Computed values

Crystal & Symmetry & Case & Theory & Remark & Conduction band minimum below the vacuum level [eV] & measured \\
\hline
TiSn₂S₆ & #148 & freestanding sheet, 2L & rev-vdW-DF2 & doubtful: the cells may differ in a second way, such as a distortion that only some of them made, so their differences needn't come from the stated change & 6.41 & - \\
(001)-oriented CdTe surface & #62 & 15.3 Å thick & r2SCAN & - & 4.08 & CdTe (zinc blende, F-43m): electron affinity 4.28 eV (300 K) \\
(010)-oriented ScWN₃ surface & #11 & 6.9 Å thick & TM & - & 2.95 & - \\
(010)-oriented Cs₂SrSn₂Se₄ surface & #12 & 8.5 Å thick & PBEsol & doubtful: the cells may differ in a second way, such as a distortion that only some of them made, so their differences needn't come from the stated change & 2.85 & - \\
(010)-oriented Ba₃MoO₆ surface & #12 & 9.1 Å thick & HSE06 & doubtful: the cells may differ in a second way, such as a distortion that only some of them made, so their differences needn't come from the stated change & 2.57 & - \\
(010)-oriented Cu₂ZnSnSeTe₃ surface & #8 & 12.7 Å thick & LDA & - & 4.47 & - \\
Mg3S2Se & Immm & (010) surface, 10.6 Å film & r2SCAN & - & 2.47 & - \\
(110)-oriented NiBiO₄ surface & #109 & 7.1 Å thick & HSE06 & - & 6.37 & - \\
Sc2S3 & C2/c & (010) surface, 5.4 Å film & r²SCAN+D3(BJ) & - & 3.68 & - \\
(100)-oriented Ca₂CrN₃ surface & #2 & 14.1 Å thick & r2SCAN & - & 1.62 & - \\
(112̄0)-oriented LiSnBr₃ surface & #161 & 10.8 Å thick & HSE06 & - & 3.44 & - \\
In₄S₅Br & - & freestanding sheet, middle impurity pair & HSE06 & doubtful & 4.29 & - \\
(010)-oriented Li₂ZrO₃ surface & #65 & 19.0 Å thick & HSE06 & - & 1.73 & - \\
HgSe & #62 & freestanding sheet, 2L & r²SCAN+D3(BJ) & - & 4.39 & - \\
(110)-oriented Ca₃SnSe₄ surface & #123 & 8.8 Å thick & HSE03 & - & 2.93 & - \\
MgZn2S2Te & Imm2 & (010) surface, 10.2 Å film & HSE06 & - & 3.44 & - \\
(110)-oriented ordered AlP₀.₅Sb₀.₅ surface & #122 & 6.2 Å thick & LDA & - & 5.30 & - \\
(100)-oriented BiPO₄ surface & #63 & 3.5 Å thick & HSEsol & - & 3.67 & - \\
(112̄0)-oriented B₄PAsSb₂ surface & #160 & 7.0 Å thick & HSE06 & - & 4.43 & - \\
(001)-oriented K₂UO₄ surface & #139 & 13.2 Å thick & HSE06 & - & 0.79 & - \\
(100)-oriented Mg₂HfO₄ surface & #12 & 15.8 Å thick & HSE06 & - & 1.76 & - \\
(010)-oriented Cu₂HgSiSeTe₃ surface & #8 & 12.8 Å thick & LDA & doubtful: the cells may differ in a second way, such as a distortion that only some of them made, so their differences needn't come from the stated change & 4.86 & - \\
(100)-oriented Cs₂MgBr₄ surface & #139 & 5.4 Å thick & SCAN+rVV10 & - & 1.45 & - \\
(112̄0)-oriented LiLuTe₂ surface & #166 & 14.7 Å thick & LDA & - & 4.03 & - \\
(001)-oriented Sc₄CSn₂ surface & #139 & 14.8 Å thick & r2SCAN & - & 3.59 & - \\
(100)-oriented KSnH surface & #40 & 9.3 Å thick & LDA & - & 3.00 & - \\
BiAs3Se6 & P21/m & (010) surface, 5.7 Å film & LDA & - & 4.93 & - \\
(100)-oriented Pb₃Sn₂S₅ surface & #12 & 10.6 Å thick & HLE16 & - & 5.11 & - \\
(100)-oriented ordered Cd₀.₄Zn₀.₆Se surface & #119 & 8.2 Å thick & PBEsol & - & 4.10 & - \\
InSbTe3 & Pnma & sheet, 1 layer & r²SCAN+rVV10+SOC & - & 4.21 & - \\
InSiTe3 & - & sheet & LDA & - & 4.70 & - \\
Ga3Al2P5 & Imm2 & (100) surface, 7.7 Å film & LDA & - & 4.45 & - \\